Calculated properties

Task: estimate the r2SCAN result for F bound to the C vacancy in AlTa₂C (P6₃/mmc, no. 194) (F with 3 Ta and 3 Al neighbors).
Answer: nearest F–Ta separation 2.11 Å, nearest F–Al separation 2.42 Å, F distance to the closest unrelaxed Ta site (occupied sites only) 2.01 Å and d(F–nearest vacant C site) 2.2 Å

Q: What does r2SCAN give for a Zn atom (bonded to 4 O; 3.48 Å from the defect) at interstitial H (charge +1; as a hydroxyl; nearest metals Ga at 2.5 Å, Ga at 2.5 Å, In at 2.8 Å, In at 2.8 Å and Ga at 3.2 Å) in amorphous form of InGaZnO₄ (remark: such values missed their lab check; a learned potential made the glass; includes a lasting rearrangement of the glass)?
A: The ⁶⁷Zn quadrupole coupling constant (C_Q) is 16.3 MHz and the EFG asymmetry parameter η is 0.76.

Q: What does r2SCAN on r2SCAN+rVV10 geometries give for the reaction Si-H + CH3OH → Si-OCH3 + H2 of one molecule with one Si-H bond in amorphous hydrogenated silicon carbide (a-SiC:H) containing 42 at.% hydrogen (Si₄₀C₄₄H₆₀ model) (one representative 1.48 Å bond, attacked Si coordinated by 1 H and 3 C, leaving H by 1 Si) (remark: not checked against measurements; the glass is a bond-switching model)?
A: The pre-reactive complex energy relative to the separated reactants (free molecule and empty glass) is 0.36 eV.

Task: estimate the r2SCAN result for a Zn atom (bonded to 4 O; 3.89 Å from the defect) at interstitial H (charge -1; as H on metal; nearest metals Zn at 1.6 Å, Zn at 1.8 Å, Ga at 3.1 Å, Ga at 3.2 Å and Zn at 3.3 Å) in amorphous Ga-Zn-O with Ga:Zn = 1:1 (remark: such values missed their lab check; a learned potential made the glass; usually not the lowest form at this charge; the sign means little, as η is near 1).
Answer: ⁶⁷Zn quadrupole coupling constant (C_Q) -28.5 MHz and EFG asymmetry parameter η 0.92